First-principles data

aqueous [Ni(C2H3N3)(H2O)5]²⁺ (octahedral, triplet, ligand bound by 1 ring N, protonated at ring N; ligand, in any protonation state: 1,2,4-triazole) was studied in B3LYP-D4/C-PCM with 12 explicit outer waters, where its average distance from nickel to the nitrogen donor in the ligand's ring equals 2.054 Å, its mean Ni–O(water) bond distance equals 2.119 Å, its H-bond count with outer waters (solute as donor) equals 10 and its number of hydrogen bonds accepted from outer-sphere water molecules equals 6.